Computed values

Task: estimate the PET-MAD-S 1.6 (machine-learned potential) result for LiBaAs (P-6m2).
Answer: lowest zone-center optical phonon frequency (negative if imaginary) 85.62 cm^-1

Task: estimate the SevenNet-l3i5 (machine-learned potential) result for CrHfN2 (P4/mmm, #123).
Answer: lowest zone-center optical phonon frequency (negative if imaginary) -131.5 cm^-1

Q: What does DFT-LDA give for YSiGeNbS8 (I-4m2, #119)?
A: The lowest zone-center optical phonon frequency (negative if imaginary) is -75.36 cm^-1.

Q: What does PET-MAD-S 1.6 (machine-learned potential) give for SnTl2GeCl6 (P4/mmm, #123)?
A: The lowest zone-center optical phonon frequency (negative if imaginary) is -134.7 cm^-1.

Task: estimate the DFT-LDA result for Sc2Se2Te (I-4m2, #119).
Answer: lowest zone-center optical phonon frequency (negative if imaginary) 29.78 cm^-1

Task: estimate the PW91 result for CaSrO2 (R-3m, #166).
Answer: lowest zone-center optical phonon frequency (negative if imaginary) 131.4 cm^-1

Q: What does PBE+D3(BJ) give for Mg3ZnO4 (Pm-3m) (+3.6% shear strain between [001] and [110])?
A: The lowest zone-center optical phonon frequency (negative if imaginary) is 182.9 cm^-1.

Task: estimate the DFT-LDA result for ZnCd3S4 (P-43m, #215) (under an applied pressure of 1.5 GPa).
Answer: lowest zone-center optical phonon frequency (negative if imaginary) 52.51 cm^-1

Task: estimate the DFT-LDA result for tiemannite (HgSe) (biaxially strained by -0.75% in the (001) plane).
Answer: lowest zone-center optical phonon frequency (negative if imaginary) 132.0 cm^-1

Task: estimate the PET-MAD-S 1.6 (machine-learned potential) result for Zr2Ge2PF (P4mm).
Answer: lowest zone-center optical phonon frequency (negative if imaginary) -90.16 cm^-1

Q: What does DFT (PBEsol) give for ZnO (P63mc, #186)?
A: The lowest zone-center optical phonon frequency (negative if imaginary) is 72.53 cm^-1.

Task: estimate the PET-OMat-S (machine-learned potential) result for LiAuB2C2 (P-3m1).
Answer: lowest zone-center optical phonon frequency (negative if imaginary) 30.55 cm^-1